Computed values

Within HSE06 on r²SCAN geometries, an In atom (neighbours O at 2.05, 2.07 and 2.14 Å; nearest metal Zn at 3.25 Å; 3.18 Å from the defect) with the most spin in its sphere at an O vacancy holding one H (charge 0; as H on metal; the missing O was bonded to 2 Ga and 2 Zn; nearest metals Ga at 1.7 Å, Zn at 2.5 Å, Ga at 2.9 Å, In at 3.3 Å and Zn at 3.5 Å) in low-density non-crystalline InGaZnO4 (mass density 5.24 g/cm³) (remark: a learned potential made the glass; this form is never the stable one in HSE06) is found to have a s contribution to the local spin moment in the PAW sphere of 0.206 electrons, a p-projected spin density integrated over the atomic PAW sphere of 0.102 electrons and a spin-up minus spin-down d occupation in the atom's PAW sphere of 0.002 electrons.